## amorphous In-Ga-O with In:Ga = 1:2, Ga atom (bonded to 4 O; 3.68 Å from the defect) at an O vacancy with one H 3.4 Å away (charge +1; as H on metal; the missing O was bonded to 1 In and 3 Ga; the metals nearest to the vacant site are Ga at 1.8 Å, Ga at 2.0 Å, Ga at 2.2 Å, In at 2.7 Å and Ga at 3.3 Å)
r²SCAN results
remark: such values missed their lab check; a learned potential made the glass
C_Q(⁷¹Ga): -16.8 MHz
quadrupolar asymmetry parameter η$_Q$: 0.84

## amorphous Ga-Zn oxide (Ga:Zn = 2:1), Ga atom (bonded to 4 O; 2.49 Å from the defect) at interstitial H (charge +1; as a hydroxyl; nearest metals Ga at 2.3 Å, Ga at 2.5 Å, Ga at 2.5 Å, Ga at 2.7 Å and Zn at 2.8 Å)
r²SCAN results
remark: such values missed their lab check; a learned potential made the glass; includes a lasting rearrangement of the glass
C_Q(⁷¹Ga): 6.5 MHz
quadrupolar asymmetry parameter η$_Q$: 0.36

## amorphous In-Ga-Zn oxide (In:Ga:Zn = 1:4:1), Ga atom (bonded to 4 O; 3.91 Å from the defect) at an O vacancy holding two H (charge +2; as one H on metal and a hydroxyl; the missing O was bonded to 2 Ga and 1 Zn; nearest metals Ga at 1.9 Å, Ga at 2.2 Å, Zn at 2.6 Å, Ga at 3.0 Å and Ga at 3.6 Å)
r²SCAN results
remark: such values missed their lab check; a learned potential made the glass
C_Q(⁷¹Ga): 16.8 MHz
quadrupolar asymmetry parameter η$_Q$: 0.63

## amorphous Ga-Zn-O with Ga:Zn = 1:5, Ga atom (bonded to 4 O; 3.97 Å from the defect) at interstitial H (charge -1; as H on metal; nearest metals Zn at 1.7 Å, Zn at 1.8 Å, Zn at 2.8 Å, Zn at 3.3 Å and Zn at 3.4 Å)
HSE06 on r2SCAN geometries results
remark: such values missed their lab check; a learned potential made the glass; usually not the lowest form at this charge
C_Q(⁷¹Ga): 13.6 MHz

## amorphous Ga-Zn-O with Ga:Zn = 1:1, Ga atom (bonded to 4 O; 3.82 Å from the defect) at an O vacancy (charge 0; the missing O was bonded to 1 Ga and 3 Zn; nearest metals Zn at 1.6 Å, Zn at 1.6 Å, Zn at 1.9 Å, Ga at 2.2 Å and Ga at 3.2 Å)
r²SCAN results
remark: such values missed their lab check; a learned potential made the glass
C_Q(⁷¹Ga): 14.6 MHz
quadrupolar asymmetry parameter η$_Q$: 0.33

## amorphous In-Ga oxide (In:Ga = 2:1), Ga atom (bonded to 4 O at 1.82 to 1.95 Å), defect-free, quenched sample 5
r²SCAN results
remark: such values missed their lab check; a learned potential made the glass
C_Q(⁷¹Ga): 22.7 MHz
quadrupolar asymmetry parameter η$_Q$: 0.36

## amorphous InGaZnO_x (In/Ga/Zn molar ratio 2/3/1), Ga atom (bonded to 5 O; 3.90 Å from the defect) at interstitial H (charge -1; as H on metal; nearest metals Ga at 1.9 Å, Ga at 2.0 Å, In at 2.0 Å, Zn at 2.6 Å and In at 3.3 Å)
LAK on r2SCAN geometries results
remark: such values missed their lab check; a learned potential made the glass; usually not the lowest form at this charge
C_Q(⁷¹Ga): 20.0 MHz

## amorphous In-Ga-O with In:Ga = 1:5, Ga atom (bonded to 4 O at 1.78 to 1.87 Å), melt-quench model no. 3, without defects
r²SCAN results
remark: such values missed their lab check; a learned potential made the glass; the sign means little, as η is near 1
C_Q(⁷¹Ga): -19.3 MHz
quadrupolar asymmetry parameter η$_Q$: 0.96

## amorphous InGaZnO_x (In/Ga/Zn molar ratio 3/1/1), Ga atom (bonded to 4 O; 3.51 Å from the defect) at interstitial H (charge -1; as a hydroxyl; nearest metals Zn at 2.3 Å, In at 2.4 Å, In at 2.5 Å, In at 3.0 Å and In at 3.2 Å)
LAK on r2SCAN geometries results
remark: such values missed their lab check; a learned potential made the glass; it may ionize in a larger cell; metals trap two of the electrons, and in HSE06 such forms are almost never as stable as charge +1
C_Q(⁷¹Ga): 26.8 MHz

## am-Ga$_2$O$_3$, Ga atom (bonded to 4 O at 1.83 to 1.86 Å), melt-quench model no. 7, without defects
HSE06 on r2SCAN geometries results
remark: such values missed their lab check; a learned potential made the glass
C_Q(⁷¹Ga): 15.4 MHz

## amorphous Ga-Zn-O with Ga:Zn = 5:1, Ga atom (bonded to 5 O; 3.36 Å from the defect) at an O vacancy holding one H (charge -1; as H on metal; the missing O was bonded to 3 Ga; nearest metals Ga at 1.6 Å, Ga at 2.1 Å, Ga at 2.2 Å, Zn at 3.2 Å and Ga at 3.6 Å)
LAK on r2SCAN geometries results
remark: such values missed their lab check; a learned potential made the glass; metals trap two of the electrons
C_Q(⁷¹Ga): 11.3 MHz

## amorphous InGaZnO_x (In/Ga/Zn molar ratio 3/1/2), Ga atom (bonded to 4 O; 3.07 Å from the defect) at an O vacancy holding two H (charge 0; as two H on metals; the missing O was bonded to 2 In, 1 Ga and 1 Zn; nearest metals In at 2.0 Å, In at 2.2 Å, Ga at 2.3 Å, Zn at 2.8 Å and Ga at 3.3 Å)
LAK on r2SCAN geometries results
remark: such values missed their lab check; a learned potential made the glass; includes a lasting rearrangement of the glass
C_Q(⁷¹Ga): 22.7 MHz

## amorphous Ga-Zn-O with Ga:Zn = 1:2, Ga atom (neighbours O at 1.83, 1.88 and 1.89 Å; H at 1.62 Å; nearest metal Zn at 2.82 Å; 1.62 Å from the defect) at an O vacancy holding one H (charge -1; as H on metal; the missing O was bonded to 1 Ga and 3 Zn; nearest metals Ga at 1.8 Å, Zn at 2.1 Å, Zn at 2.2 Å, Zn at 2.8 Å and Zn at 3.2 Å)
HSE06 on r2SCAN geometries results
remark: such values missed their lab check; a learned potential made the glass; metals trap two of the electrons, and in HSE06 such forms are almost never as stable as charge +1
C_Q(⁷¹Ga): 14.5 MHz
quadrupolar asymmetry parameter η$_Q$: 0.37

## amorphous InGaZnO_x (In/Ga/Zn molar ratio 3/2/1), Ga atom (bonded to 4 O; 3.05 Å from the defect) at an O vacancy (charge 0; the missing O was bonded to 2 In and 1 Ga; nearest metals In at 1.7 Å, In at 1.9 Å, Ga at 2.6 Å, Ga at 3.1 Å and Ga at 3.4 Å)
r²SCAN results
remark: such values missed their lab check; a learned potential made the glass
C_Q(⁷¹Ga): -20.6 MHz
quadrupolar asymmetry parameter η$_Q$: 0.55

## amorphous InGaZnO_x (In/Ga/Zn molar ratio 2/1/1), Ga atom (bonded to 4 O at 1.81 to 1.93 Å), melt-quench model no. 8, without defects
r²SCAN results
remark: such values missed their lab check; a learned potential made the glass
C_Q(⁷¹Ga): 17.9 MHz
quadrupolar asymmetry parameter η$_Q$: 0.30

## amorphous In-Ga-Zn oxide (In:Ga:Zn = 5:1:6), Ga atom (bonded to 4 O at 1.81 to 1.88 Å), defect-free, quenched sample 6
r²SCAN results
remark: such values missed their lab check; a learned potential made the glass
C_Q(⁷¹Ga): 10.6 MHz
quadrupolar asymmetry parameter η$_Q$: 0.42

## amorphous InGaZnO_x (In/Ga/Zn molar ratio 2/1/3), Ga atom (bonded to 4 O; 3.76 Å from the defect) at an O vacancy (charge 0; the missing O was bonded to 2 In and 2 Zn; nearest metals In at 1.3 Å, Zn at 2.1 Å, In at 2.4 Å, Zn at 3.1 Å and Zn at 3.1 Å)
r²SCAN results
remark: such values missed their lab check; a learned potential made the glass; the sign means little, as η is near 1
C_Q(⁷¹Ga): -10.6 MHz
quadrupolar asymmetry parameter η$_Q$: 0.99

## amorphous InGaZnO_x (In/Ga/Zn molar ratio 1/3/6), Ga atom (bonded to 3 O and 1 H; to 4 O without the defect; 1.69 Å from the defect) at an O vacancy holding one H (charge +1; as H on metal; the missing O was bonded to 2 Ga and 1 Zn; nearest metals Ga at 1.8 Å, Ga at 1.8 Å, Zn at 2.6 Å, Zn at 3.2 Å and Ga at 3.4 Å)
r²SCAN results
remark: such values missed their lab check; a learned potential made the glass
C_Q(⁷¹Ga): 18.0 MHz
quadrupolar asymmetry parameter η$_Q$: 0.31

## amorphous In-Ga-O with In:Ga = 1:1, Ga atom (bonded to 4 O; 3.35 Å from the defect) at interstitial H (charge -1; as H on metal; nearest metals Ga at 1.5 Å, Ga at 1.7 Å, Ga at 2.9 Å, In at 3.0 Å and In at 3.3 Å)
HSE06 on r2SCAN geometries results
remark: such values missed their lab check; a learned potential made the glass; usually not the lowest form at this charge
C_Q(⁷¹Ga): -11.8 MHz

## amorphous In-Ga-Zn oxide (In:Ga:Zn = 1:2:1), Ga atom (bonded to 4 O; to 5 O without the defect; 2.36 Å from the defect) at interstitial H (charge -1; as a hydroxyl; nearest metals Ga at 2.4 Å, Ga at 2.4 Å, In at 2.8 Å, Ga at 2.9 Å and Ga at 3.0 Å)
HSE06 on r2SCAN geometries results
remark: such values missed their lab check; a learned potential made the glass; it may ionize in a larger cell; metals trap two of the electrons, and in HSE06 such forms are almost never as stable as charge +1; includes a lasting rearrangement of the glass
C_Q(⁷¹Ga): 10.5 MHz

## amorphous InGaZnO_x (In/Ga/Zn molar ratio 1/1/2), Ga atom (bonded to 4 O and 1 H; to 4 O without the defect; 1.73 Å from the defect) at interstitial H (charge -1; as H on metal; nearest metals Zn at 1.6 Å, Ga at 1.7 Å, Ga at 3.5 Å, In at 3.5 Å and In at 3.6 Å)
r²SCAN results
remark: such values missed their lab check; a learned potential made the glass; usually not the lowest form at this charge
C_Q(⁷¹Ga): 9.8 MHz
quadrupolar asymmetry parameter η$_Q$: 0.16

## amorphous In-Ga-O with In:Ga = 3:1, Ga atom (bonded to 5 O; 2.48 Å from the defect) at interstitial H (charge +1; as a hydroxyl; nearest metals Ga at 2.5 Å, In at 2.6 Å, In at 2.9 Å, In at 3.0 Å and In at 3.1 Å)
r²SCAN results
remark: such values missed their lab check; a learned potential made the glass
C_Q(⁷¹Ga): 18.4 MHz
quadrupolar asymmetry parameter η$_Q$: 0.52

## amorphous InGaZnO_x (In/Ga/Zn molar ratio 1/3/2), Ga atom (neighbours O at 1.80, 1.81, 1.85 and 1.91 Å; nearest metal Ga at 2.85 Å; 2.44 Å from the defect) at interstitial H (charge +1; as a hydroxyl; nearest metals Ga at 2.4 Å, Ga at 2.5 Å, Ga at 2.5 Å, Zn at 2.6 Å and In at 3.1 Å)
r²SCAN results
remark: such values missed their lab check; a learned potential made the glass
C_Q(⁷¹Ga): -22.6 MHz
quadrupolar asymmetry parameter η$_Q$: 0.78

## amorphous InGaZnO_x (In/Ga/Zn molar ratio 4/2/3), Ga atom (bonded to 4 O; 3.43 Å from the defect) at an O vacancy (charge +2; the missing O was bonded to 1 In, 1 Ga and 1 Zn; nearest metals In at 2.3 Å, Zn at 2.7 Å, Zn at 2.7 Å, Ga at 3.2 Å and Ga at 3.4 Å)
LAK on r2SCAN geometries results
remark: such values missed their lab check; a learned potential made the glass; includes a lasting rearrangement of the glass
C_Q(⁷¹Ga): 19.4 MHz